At the r2SCAN meta-GGA level, CoFe (space group No. 12) shows a Fe 3d PDOS per atom integrated over occupied states of 6.7, a normalized first moment of the occupied Fe 3d projected density of states about E_F of -3.07 eV, a Co 3d PDOS per atom integrated over occupied states of 7.7 and a normalized first moment of the occupied Co 3d projected density of states about E_F of -3.03 eV.

According to r2SCAN meta-GGA, PdSr (space group No. 63) has a Pd 4d PDOS per atom integrated over occupied states of 9.7 and a normalized first moment of the occupied Pd 4d projected density of states about E_F of -2.35 eV.

At the r2SCAN meta-GGA level, ZnNi₂Y (space group No. 194) shows an imaginary part of the interband dielectric function at 3 eV of 9.9 and an imaginary part of the interband dielectric function at 5 eV of 5.1.

According to r2SCAN meta-GGA, Pt₇Sc₃Si₄ (space group No. 12) has a single-crystal elastic constant C44 of 76.1 GPa, a single-crystal elastic constant C55 of 77.4 GPa, a single-crystal elastic constant C66 of 84.8 GPa, a single-crystal elastic constant C15 of -3.8 GPa, a single-crystal elastic constant C25 of 6.4 GPa and a single-crystal elastic constant C35 of 20.0 GPa.

According to r2SCAN meta-GGA, Pd₂NbGe₃ (space group No. 26) has a Bader volume averaged over Nb sites of 14.4 Å³, a Bader volume averaged over Pd sites of 17.4 Å³ and a Bader volume averaged over Ge sites of 16.4 Å³.

According to r2SCAN meta-GGA, CrAl₂S₄ (space group No. 2) has an energy separation to the next valence band of the same spin of 1.00 eV.

According to r2SCAN meta-GGA, Al₇Pt₄Sc₃ (space group No. 12) has a formation enthalpy of -1.03 eV/atom.

According to r2SCAN meta-GGA, BiAl₂Sc₅ (space group No. 140) has a width of the photon-energy range with hyperbolic dispersion of 0.00 eV and an absorptive part ε_2 of the interband dielectric function averaged from 800 to 2500 nm of 35.

At the r2SCAN+rVV10 level, NiMn2Te2 (space group Ibam) shows an average net Bader charge per Ni atom of -0.22 e, an average net Bader charge per Mn atom of 0.90 e and an average net Bader charge per Te atom of -0.79 e.

At the HSE06 hybrid DFT level, Re₂OCl₈ (space group No. 12) shows a calculated energy gap of 1.20 eV.

At the r2SCAN+rVV10 level, Cu₂AsTe₄ (space group No. 111) shows a L* value of 67, an a* value of 0.00, a CIELAB b* (+ yellow, − blue) of 7 and a CIELAB chroma of 7.

According to r2SCAN meta-GGA, SnAu₃Ag₁₂ (space group No. 123) has a B_0 of 106 GPa.

According to r2SCAN meta-GGA, Nb₂BaN₄ (space group No. 9) has a calculated direct band gap of 2.60 eV.

According to r2SCAN meta-GGA, the 121Sb Mössbauer spectrum of CrSbF₄ (space group No. 31) has an antimony isomer shift referenced to InSb of -5.54 mm/s, a Mössbauer quadrupole coupling of antimony of 35.59 mm/s, a zz component of the Sb electric-field-gradient tensor in its principal axis system of -81.2 ×10²¹ V/m² and an asymmetry parameter η of the Sb EFG tensor of 0.35.

According to r2SCAN+rVV10, ZrU₂Rb₂Se₆ (space group No. 12) has a formation enthalpy of -1.61 eV/atom.

At the r2SCAN+rVV10 level, C₅H₁₄AsF₃O₂P₂ (space group No. 2) shows a formation enthalpy of -0.74 eV/atom.

According to r2SCAN meta-GGA, NiCaSi (space group No. 14) has a Bader volume averaged over Ca sites of 13.9 Å³, a Bader volume averaged over Ni sites of 19.1 Å³ and a Bader volume averaged over Si sites of 22.6 Å³.

According to r2SCAN meta-GGA, ZnIr₂Mg₂ (space group No. 127) has a Bader volume averaged over Mg sites of 5.8 Å³, a Bader volume averaged over Ir sites of 27.9 Å³ and a Bader volume averaged over Zn sites of 15.2 Å³.

At the r2SCAN meta-GGA level, CaTaBO5 (space group C2/c) shows a calculated direct gap E_g,dir with spin-orbit coupling included of 3.84 eV.

At the r2SCAN meta-GGA level, Ta₄TiBa₃O₁₅ (space group No. 7) shows a density ρ of 7.50 g cm⁻³.

At the r2SCAN+rVV10 shifted to the HSE06 gap level, C10H6Cl4O2P2 (space group P21) shows a long-wavelength refractive index of 1.85, an ε_inf of 3.42, a real refractive index (589 nm) of 1.92, a static electronic birefringence of 0.098, a birefringence (λ = 589 nm) of 0.132 and an Abbe number V_d of 15.

At the r2SCAN meta-GGA level, RuTi₆As₂ (space group No. 189) shows a formation enthalpy of -0.72 eV/atom.

At the r2SCAN meta-GGA level, LaMo₆S₈ (lanthanum molybdenum sulfide) (space group No. 148) (remark: metallic, and in good metals electrons carry most of the heat) shows a ratio of bulk modulus to shear modulus of 1.94, a longitudinal speed of sound of 5.12 km s⁻¹, a v_t of 2.83 km s⁻¹, an average sound velocity of 3.15 km s⁻¹, a Debye temperature (Θ_D) of 353 K and a minimum lattice thermal conductivity of 0.85 W/m-K.

According to r2SCAN+rVV10, GeBr₂ (germanium dibromide) (space group No. 14) has a ratio of bulk modulus to shear modulus of 1.71, a longitudinal speed of sound of 2.38 km s⁻¹, a v_t of 1.37 km s⁻¹, an average sound velocity of 1.52 km s⁻¹, a Debye temperature (Θ_D) of 146 K and a minimum lattice thermal conductivity of 0.30 W/m-K.

According to r2SCAN meta-GGA, In₃Pt₄Mg (space group No. 139) (remark: metallic, and in good metals electrons carry most of the heat) has a ratio of bulk modulus to shear modulus of 4.21, a longitudinal speed of sound of 3.84 km s⁻¹, a v_t of 1.63 km s⁻¹, an average sound velocity of 1.84 km s⁻¹, a Debye temperature (Θ_D) of 213 K and a minimum lattice thermal conductivity of 0.59 W/m-K.

According to r2SCAN meta-GGA, Ta₂Mg₃O₈ (space group No. 15) has a B_0 of 111 GPa.

At the r2SCAN meta-GGA level, GaZnSc (space group No. 194) shows a Sc 3d partial density of states at the Fermi level per eV per Sc atom of 1.26, a Zn 3d partial density of states at the Fermi level per eV per Zn atom of 0.026, a Ga 4s partial density of states at the Fermi level per eV per Ga atom of 0.010 and a Ga 4p partial density of states at the Fermi level per eV per Ga atom of 0.36.

At the r2SCAN meta-GGA level, PtBaGeO₆ (space group No. 149) shows a ratio of bulk modulus to shear modulus of 2.54, a longitudinal speed of sound of 4.95 km s⁻¹, a v_t of 2.51 km s⁻¹, an average sound velocity of 2.82 km s⁻¹, a Debye temperature (Θ_D) of 343 K and a minimum lattice thermal conductivity of 0.93 W/m-K.

According to r2SCAN meta-GGA, La2Fe3B5 (space group C2) has a plasma frequency of 1.34 eV, a root-mean-square Fermi velocity of 1.53 ×10⁵ m/s, an electrical resistivity times electron MFP of 44.6 ×10⁻¹⁶ Ω m², an ω_p,min of 1.14 eV, a Drude plasma energy (maximum over directions) of 1.60 eV and a ρλ product along the best axis of 34.8 ×10⁻¹⁶ Ω m².

At the r2SCAN meta-GGA level, PuB₂C (space group No. 166) shows an imaginary part of the interband dielectric function at 3 eV of 11 and an imaginary part of the interband dielectric function at 5 eV of 7.5.

At the r2SCAN meta-GGA level, Al₇AgSr₂ (space group No. 115) shows a Fermi-level density of states of 0.25 per eV per atom.

According to r2SCAN meta-GGA, In₄AuPdSr₂ (space group No. 38) has a B_0 of 52 GPa.